Computed values

PtNiCs4Sb4 (C2/m, no. 12) | DFT-r2SCAN | magnetization M: 0.00 μ_B/atom
Os3V2Si (P-3m1, no. 164) | DFT-r2SCAN | largest local moment: 0.55 μB | magnetisation μ0M: 0.00 T | magnitude of the spin polarization at the Fermi level: 0.0 % | energy of the lowest non-ferromagnetic order relative to the ferromagnetic state: -13 meV per magnetic atom
AgLiS (C2/m, no. 12) | r²SCAN+rVV10 | enthalpy of formation: -0.78 eV per atom
MnLi2F4 (Cmmm, no. 65) | DFT-r2SCAN | enthalpy of formation: -2.93 eV per atom
Lu5Pb3 (P63/mcm) | DFT-r2SCAN | calculated band gap: 0.00 eV
Mn2LaBaO6 (P4/mmm, no. 123) | DFT-r2SCAN | D_calc: 6.74 g/cc | formation energy with respect to competing phases: 2 meV/atom | cohesive energy: 5.77 eV per atom | density of states at the Fermi level: 0.10 per eV per atom
CuMgGe (P4/nmm, no. 129) | DFT-r2SCAN | D_calc: 5.45 g/cc | formation energy with respect to competing phases: 7 meV/atom | cohesive energy: 3.35 eV per atom | density of states at the Fermi level: 0.28 per eV per atom
Ag7Ge2Cl11 (C2/m, no. 12) | DFT-r2SCAN | magnetization M: 0.00 μ_B/atom